First-principles data

According to r2SCAN+U fit to orders, K2Fe4O7 (space group P-31m) has a width of the magnon spectrum from mapping the energies of magnetic orders onto a spin model of 128 meV, a Curie-Weiss temperature from energy mapping of -1116 K, a magnon velocity v_m by energy-mapping analysis of 28.6 km/s and a mean-field Néel temperature T_N from energy mapping of 1062 K.